Computed values

- ordered In0.25Ga0.25Al0.5P (100) surface (I-42m), 11.1-Å-thick slab: optB88-vdW (remark: doubtful: it includes the strain energy of another functional's geometry) surface energy per unit area 1.20 J m⁻²
- GeNa2O4Zn (Pc): DD-PBE0 theoretical width of the largest electronic gap close to EF 6.284 eV, theoretical HOMO-LUMO energy gap ΔEHL 6.284 eV